Simulation summary

Compound	Case	Theory	Remark	Initial-state O 1s binding-energy shift (relative to its element's mean in the defect-free film) [eV]	Initial-state O 1s binding-energy shift (relative to the same atom without the defect) [eV]
amorphous InGaZnO4 generated with a cooling rate of 270 K/ps	O atom (bonded to 1 In, 2 Ga and 1 Zn; to 1 In and 2 Ga without the defect; 3.62 Å from the defect) at interstitial H (charge +1; as a hydroxyl; nearest metals Zn at 2.6 Å, Ga at 2.7 Å, In at 2.7 Å, Zn at 2.7 Å and Zn at 2.8 Å)	r2SCAN meta-GGA	not checked against measurements; a learned potential made the glass; without the cell's charged background, about 0.2 eV higher per unit of positive charge; with the core hole its sign may differ	0.28	0.18